Computed values

| Compound | System | Method | Remark | C_Q(¹⁷O) [MHz] |
|---|---|---|---|---|
| amorphous InGaZnO4 | O atom (bonded to 2 In and 1 Zn; 3.59 Å from the defect) at an O vacancy holding one H (charge -1; as H on metal; the missing O was bonded to 1 In, 2 Ga and 1 Zn; nearest metals Ga at 1.8 Å, Ga at 2.1 Å, In at 2.3 Å, Zn at 2.4 Å and In at 3.7 Å) | LAK on r²SCAN geometries | such values missed their lab check; a learned potential made the glass; metals trap two of the electrons, and in HSE06 such forms are almost never as stable as charge +1 | 4.38 |